Computed values

HSE06 run on β-ZrSi, +1.2% uniaxial strain along [010] (remark: without LO-TO splitting) finished: top zone-centre optical mode = 401 cm⁻¹
HSE06 run on monoclinic Pd2AuSn2 (C2/m) finished: average volume per atom = 19.7 A^3/atom
PET-MAD-S 1.6 (machine-learned potential) run on cubic Cs2HfF6 (Fm-3m) finished: lowest optical-branch frequency at the BZ center (negative for an imaginary mode) = 28.37 cm⁻¹
HSE06 run on monoclinic Sr2O5I (C2) finished: calculated electronic band gap = 0.00 eV
r²SCAN+rVV10 run on GeSn2Si (Cm) finished: D(E) averaged from about 0.4 eV below to about 0.4 eV above E_F = 0.081 states/eV per atom
PBEsol run on rhombohedral CsFeF6 (R-3m), on the lattice of CsOsF6 finished: calculated electronic band gap = 1.80 eV
r²SCAN+D3(BJ) run on trigonal ordered PtS0.75Se1.25 (P3m1), +2% biaxial strain in the (0001) plane finished: lowest optical-branch frequency at the BZ center (negative for an imaginary mode) = 26.18 cm⁻¹
optB86b-vdW run on orthorhombic GaAlB2N4 (Amm2) finished: calculated electronic band gap = 3.16 eV